DFT results

Crystal, Symmetry, Method, Result
rhombohedral AlZn17Ca, R3m, r2SCAN, Ca 3d projected DOS at the Fermi level (states/eV per Ca atom) 0.57; Zn 3d projected DOS at the Fermi level (states/eV per Zn atom) 0.008; Al 3p projected DOS at the Fermi level (states/eV per Al atom) 0.52
rhombohedral BeZnS2, R3m, r2SCAN, shear elastic modulus 46.8 GPa; Young modulus 119 GPa; Poisson's ratio 0.27; volumetric mass density 3.39 g cm⁻³; B 85.8 GPa; Ranganathan–Ostoja-Starzewski anisotropy index 0.57